DFT (r2SCAN) predicts that Th6CuGe2 (No. 140) has a ρ_calc of 10.91 g/cm³, a cohesion energy of 5.66 eV atom⁻¹ and a density of states at the Fermi energy of 1.02 per eV per atom.

DFT (PBE) predicts that MnNi6Ge4Si2 (P6/mmm) has a ρ_calc of 7.47 g/cm³, an energy relative to competing phases of 89 meV/atom, a cohesion energy of 4.64 eV atom⁻¹ and a density of states at the Fermi energy of 0.33 per eV per atom.

DFT (r2SCAN) gives NaCuF4 (No. 12) a ρ_calc of 3.59 g/cm³ and a cohesion energy of 3.52 eV atom⁻¹.

r2SCAN+U gives RbNiCrF6 (F-43m) a ρ_calc of 4.15 g/cm³ and an energy relative to competing phases of 52 meV/atom.

DFT (r2SCAN) gives TaNb2Os4Ir (Cmmm) a ρ_calc of 17.63 g/cm³, a cohesion energy of 7.82 eV atom⁻¹ and a density of states at the Fermi energy of 0.39 per eV per atom.

DFT (PBE) predicts that Cu4TiS4 (No. 160) has a ρ_calc of 4.31 g/cm³, an energy relative to competing phases of -54 meV/atom and a cohesion energy of 4.13 eV atom⁻¹.

DFT (r2SCAN) predicts that CaGeSi (No. 186) (non-spin-polarized) has a ρ_calc of 3.44 g/cm³, a cohesion energy of 4.02 eV atom⁻¹ and a density of states at the Fermi energy of 0.10 per eV per atom.

DFT (r2SCAN) predicts that Cu2SnS3 (Cc) has a ρ_calc of 4.74 g/cm³, an energy relative to competing phases of 19 meV/atom and a cohesion energy of 3.74 eV atom⁻¹. Experimentally, it has a density of 4.708 g/cm³ (monoclinic, X-ray density).

DFT (PBE) predicts that Li2W2O7 (No. 44) has a ρ_calc of 2.11 g/cm³, an energy relative to competing phases of 46 meV/atom and a cohesion energy of 5.99 eV atom⁻¹.

DFT (r2SCAN) predicts that VTc2Rh (No. 63) has a ρ_calc of 10.47 g/cm³, an energy relative to competing phases of 157 meV/atom, a cohesion energy of 5.84 eV atom⁻¹ and a density of states at the Fermi energy of 1.00 per eV per atom.

DFT (r2SCAN) gives kesterite-type Cu2NiSnS4 a ρ_calc of 4.72 g/cm³ and a cohesion energy of 3.86 eV atom⁻¹.

r2SCAN+rVV10 gives CuIn3As2Se2 (No. 6) a ρ_calc of 5.67 g/cm³, an energy relative to competing phases of 21 meV/atom and a cohesion energy of 3.38 eV atom⁻¹.

r2SCAN+rVV10 gives Pd2OCl2 (No. 141) a ρ_calc of 5.08 g/cm³, an energy relative to competing phases of 40 meV/atom and a cohesion energy of 3.50 eV atom⁻¹.

DFT (r2SCAN) predicts that HgHfF6 (No. 148) has a ρ_calc of 6.30 g/cm³, an energy relative to competing phases of 44 meV/atom and a cohesion energy of 4.62 eV atom⁻¹.

DFT (r2SCAN) gives NaRuTeO6 (R3) a ρ_calc of 5.52 g/cm³ and a cohesion energy of 4.08 eV atom⁻¹.

DFT (r2SCAN) predicts that ScCr6Ge6 (No. 191) (non-spin-polarized) has a ρ_calc of 7.35 g/cm³, a cohesion energy of 3.78 eV atom⁻¹ and a density of states at the Fermi energy of 0.62 per eV per atom.

DFT (PBE) gives Ca3CSb (No. 221) a ρ_calc of 3.41 g/cm³, an energy relative to competing phases of 160 meV/atom, a cohesion energy of 3.64 eV atom⁻¹ and a density of states at the Fermi energy of 0.68 per eV per atom.

DFT (r2SCAN) gives MgBeO2 (No. 122) a ρ_calc of 3.00 g/cm³, an energy relative to competing phases of 150 meV/atom and a cohesion energy of 5.62 eV atom⁻¹.

DFT (r2SCAN) gives ZrAl4C4 (No. 164) a ρ_calc of 3.86 g/cm³, an energy relative to competing phases of 19 meV/atom, a cohesion energy of 6.00 eV atom⁻¹ and a density of states at the Fermi energy of 0.08 per eV per atom.

DFT (r2SCAN) predicts that LiLaAu2O5 (No. 1) has a ρ_calc of 8.39 g/cm³, an energy relative to competing phases of 80 meV/atom and a cohesion energy of 4.48 eV atom⁻¹.

DFT (PBE) predicts that Li5Cu2C12 (No. 164) has a ρ_calc of 2.49 g/cm³, an energy relative to competing phases of 43 meV/atom, a cohesion energy of 5.73 eV atom⁻¹ and a density of states at the Fermi energy of 0.22 per eV per atom.

DFT (r2SCAN) predicts that SrAuAl2Ge (No. 107) has a ρ_calc of 6.53 g/cm³, a cohesion energy of 3.89 eV atom⁻¹ and a density of states at the Fermi energy of 0.23 per eV per atom.

DFT (PBEsol) gives Li7N2F (No. 8) a ρ_calc of 1.74 g/cm³.

DFT (PBE) gives BaMgTe2 (No. 62) a ρ_calc of 4.63 g/cm³, an energy relative to competing phases of 36 meV/atom and a cohesion energy of 3.37 eV atom⁻¹.